Computed values

crystal; symmetry; theory; calculated band gap [eV]
Ag2Sc7Te2; No. 44; r2SCAN meta-GGA; 0.0
Li2AgPtF8; Cmmm; HSE06 hybrid DFT; 2.9
AuBaPSr; No. 216; HSE06 hybrid DFT; 1.0
Eu3SnI8; R-3m; HSE06 hybrid DFT; 2.1
Pd4Pt; No. 166; HSE06 hybrid DFT; 0.0
La2Rh2Sn; C2/c; HSE06 hybrid DFT; 0.0
Al7Ga4Mg3; No. 12; r2SCAN meta-GGA; 0.0
Al2Pt5Si; No. 55; r2SCAN meta-GGA; 0.0